Computed values

compound & space group & method & V/N [A^3/atom] \\
\hline
In$_4$Ga$_3$AlP$_8$ & P$\bar{4}$m2, no. 115 & PET-OMat-S (machine-learned potential) & 24 \\